dried amorphous SiO2 surface exposing strained Si sites (free OH density 1.4 nm⁻²), reaction MoCl5 → MoCl4* + Cl* at a full inhibitor layer of butanethiol (bound by BuSH → C4H9S* + H*; 0.7 per nm²), 1.45 nm² cell by optB88-vdW//r2SCAN+rVV10 (remark: not checked against measurements; one patch of a glass that a learned potential made; the slab has a lower form) => saddle-point energy relative to the isolated reactants -0.05 eV, transition-state energy relative to the adsorbed state 0.93 eV, reaction energy from the separated reactants to the adsorbed products -1.26 eV
bare Cu(111) surface, reaction Ru(EtCp)2 → C14H17Ru* + H* (by C-H scission; Ru(EtCp)2 = bis(ethylcyclopentadienyl)ruthenium) at a full inhibitor layer of aniline (bound by aniline → C6H6N* + ½ H2; 5.4 per nm²), less one molecule per cell,, 1.48 nm² cell by rev-vdW-DF2//r2SCAN+rVV10 (remark: not checked against measurements) => saddle-point energy relative to the isolated reactants 1.89 eV, transition-state energy relative to the adsorbed state 2.50 eV, inhibitor-induced shift in transition-state energy (inhibited minus uninhibited surface, each at its best site) 1.55 eV, reaction energy from the separated reactants to the adsorbed products 1.53 eV